Q: What does mBJ give for NaAgN2O6 [R-3]?
A: The electron band mass is 3.32 mₑ.

Q: What does rVV10 give for BrCl [Cmcm] (remark: doubtful: it relaxed to a cell whose proportions differ from the given one's by over 8%)?
A: The atomic volume is 28.4 Å3/atom.